1L-molybdenum ditelluride/1L-BiBrTe was studied in r2SCAN+rVV10 with HSE06 band edges (remark: this method failed a lab check: barrier for holes), where its ΔEv (BiBrTe relative to MoTe2) equals -0.806 eV. Within r2SCAN, the yttrium dodecaboride/silicon(111) interface is found to have an interfacial energy of 1.54 J/m^2.